Simulation summary

a T-phase (P42/nmc) HfO2 (112) film with 16 layers of metal ions and vacuum on both sides (symmetry-restricted bare slab, Miller indices for a 3.6 × 3.6 × 5.2 Å cell) was studied in r2SCAN+rVV10 (remark: not checked against measurements; keeps its phase only while its symmetry is held), where its mean bond length in cation layer 7 (counted from the surface, mean of both faces) equals 2.146 Å and its mean bond length in cation layer 8 (counted from the surface, mean of both faces) equals 2.144 Å.